Simulation summary

compound	system	functional	remark	initial-state O 1s core-level binding energy shift relative to the O average in the defect-free film [eV]	O 1s BE shift (initial state only, same atom, defective minus pristine) [eV]
InGaZnO$_{4}$ (amorphous, low density, 5.24 g/cm³)	O atom (bonded to 2 Ga and 1 Zn; 3.11 Å from the defect) at an O vacancy holding one H (charge +1; as H on metal; the missing O was bonded to 2 In, 1 Ga and 1 Zn; nearest metals Ga at 1.8 Å, Zn at 2.0 Å, In at 2.5 Å, In at 3.1 Å and In at 3.7 Å)	r2SCAN	not checked against measurements; a learned potential made the glass; without the cell's charged background, about 0.2 eV higher per unit of positive charge; with the core hole its sign may differ	-0.20	-0.37